- otherwise H-terminated Si(001)-(2×1), reaction Si2H6(g) → Si2H5* + H* (dissociative adsorption) at the two atoms of one dimer (bare Ge and bare Ge), slab model with a 2.36 nm² lateral cell: r2SCAN+rVV10 Si-Ge distance at the transition state (a bond that the reaction forms) 2.85 Å, H-Ge distance at the transition state (a bond that the reaction forms) 1.67 Å, Si-H distance at the transition state (a bond that the reaction breaks) 1.75 Å, lower bound on the transition state's imaginary frequency 178 cm-1